Within r2SCAN meta-GGA, Al on Zr's site next to Ge on Zr's site in monoclinic ZrO2 (P21/c) (charge -1) is found to have an atoms-in-molecules (AIM) charge of one zirconium atom 3.9 Å from the defect's center of 2.65 e, an atoms-in-molecules (AIM) charge of one zirconium atom 4.1 Å from the defect's center of 2.66 e and an atoms-in-molecules (AIM) charge of one oxygen atom 4.5 Å from the defect's center of -1.30 e.